With DFT (PBE), we obtain for YScGaN₃ (Cm) an electron effective mass m* of 0.30 m0.
Calculations on Mg₄VN₄ (P4̄3m) with WC yield a N(E) within ~0.2 eV of EF of 0.327 states/eV per atom, a near-EF spin polarization of 99.55 % and a largest local spin magnetic moment μ_spin of 0.952 Bohr magnetons.